Calculated properties

W$_3$Ru$_3$AgAl [Pmm2] / WC (remark: doubtful: it includes the strain energy of another functional's geometry) / E$_f$: 0.26 eV per atom